| Compound | System | Theory | Remark | Result |
|---|---|---|---|---|
| rutile-type TiO2 with 2 substitutional Ga on the Ti sublattice and 1 vacancy on the O sublattice per 8-formula-unit cell | lowest arrangement found, (110) film at 0% biaxial strain, space group Cm, the ideal rutile cell's axes a ≤ b, single domain at 0 K and fixed strain | r2SCAN+rVV10 with PBEsol's Born charges and ε∞ | this method missed its lab check; functionals disagree on whether it's polar; for one orientation of the dopants; the cell is polar, so this may be a frozen ferroelectric's response; undoped rutile TiO2 comes out much too soft | out-of-plane dielectric constant between fields of ±1 MV/cm 88.4; out-of-plane ΔP at 1 MV/cm (stiffer polarity) 6.19 μC/cm²; out-of-plane energy storage density at 1 MV/cm (stiffer polarity) 2.90 J/cm³ |
| V substituting for Nb at a (11-20)-oriented 180° domain wall in R3c LiNbO3 | the Y wall, charge 0, defect at (0, 0, 0) of the non-polar parent's rhombohedral cell, one defect per 82 Å² of wall | LDA on r2SCAN+rVV10 geometries | not checked against measurements | binding energy between defect and domain wall, Eb > 0 for attraction -0.014 eV; absolute difference in defect energy between the two domains 0.004 eV |
| H3O⁺-assisted cleavage of the Si–N bond of Si(NHSiH3)2(OH)-NHSiH3 (a Si3N4 model cluster) by HF in water | 3 further explicit waters, etchant at 1 mol/L, its parts already together, associative path | ωB97M-V/SMD//B3LYP-D4 | this method missed its lab check; the change with temperature is unreliable; ωB97M-V's Si-N barriers are far below those from measured etch rates | Gibbs free energy of activation ΔG‡ at 80 °C for the greatest climb from the reactants or any previously reached minimum 39.3 kJ mol⁻¹; base-10 logarithm of the per-bond Eyring rate in s⁻¹ at 80 °C and a pre-associated etchant concentration of 1 mol L⁻¹ 7.1 |
| (2×1)-reconstructed Si(100) surface with each dimer atom capped by one Cl | Ga atom (in C4H10Ga; bonded to 2 C, and to Cl of the surface) of reacted GaEt3 (split into C4H10ClGa (with Cl from the slab, with no bond to the surface) and C2H5 (on Si)), coverage 0.85 per nm² | r2SCAN+rVV10 | other products may be lower | r(Ga-C) 1.96 Å; Ga–Cl bond length to the surface 2.18 Å; z coordinate relative to the highest non-hydrogen atom of the slab without adsorbate 2.8 Å |